DFT results

r2SCAN+rVV10 gives Al2W3(PO4)2S6 (#150) a shear modulus G of 33 GPa and an elastic modulus (E) of 84 GPa.
DFT (PBEsol) gives LiMgMn2GeAs (#99) a shear modulus G of 50 GPa and an elastic modulus (E) of 124 GPa.
r2SCAN meta-GGA gives Mn2Fe3Ni3 (#123) a shear modulus G of 55 GPa and an elastic modulus (E) of 149 GPa.
r2SCAN meta-GGA gives LiAl2VN4 (Pmn21) a shear modulus G of 87 GPa and an elastic modulus (E) of 218 GPa.
r2SCAN+rVV10 gives LiScSb4O8 (#117) a shear modulus G of 17 GPa and an elastic modulus (E) of 46 GPa.
r2SCAN meta-GGA predicts that Ba2LaAuO4(O2) (#7) has a shear modulus G of 30 GPa and an elastic modulus (E) of 78 GPa.
r2SCAN meta-GGA gives BiSb3 (#166) a shear modulus G of 21 GPa and an elastic modulus (E) of 51 GPa.
r2SCAN+rVV10 gives Cs3RbPb2Ge2 (#122) a shear modulus G of 8 GPa and an elastic modulus (E) of 20 GPa.
r2SCAN+rVV10 gives (C2H6)(CH4)(HCl)2(PCl2F) (#1) a shear modulus G of 3 GPa and an elastic modulus (E) of 7 GPa.
DFT (PBEsol) predicts that Li2MgSc4Si8O24 (#12) has a shear modulus G of 51 GPa and an elastic modulus (E) of 126 GPa.
r2SCAN+U predicts that Li2NiHfO4 (P2/c) has a shear modulus G of 78 GPa and an elastic modulus (E) of 194 GPa.
r2SCAN+rVV10 predicts that RbTlCdS3 (Cc) has a shear modulus G of 11 GPa and an elastic modulus (E) of 31 GPa.